First-principles data

Ba₅Ta₃NbO₁₅ (space group P3m1) / hybrid DFT (HSE06) (remark: doubtful: it includes the strain energy of another functional's geometry) / energy of mixing from Ba5Ta4O15 and Ba5Nb4O15 in the P-3m1 structure: -5.108 meV/atom